Calculated properties

Crystal, Case, Theory, Remark, Electronic energy ΔE of the product complex referenced to the free reactants [kJ/mol]
the aqueous cleavage of the In-O bond of In(OH)2(H2O)-OIn(OH)2(H2O) (a cluster model of In2O3) by NH2OH (by its O), "3 further explicit waters, etchant at 1 mol/L, a path on which the metal first binds the new group", ωB97M-V/SMD//B3LYP-D4, "this method missed its lab check; includes the metal's uptake of water; the metal may hold too few waters; forms with a further bridge, which can be much lower, were left out", -90.3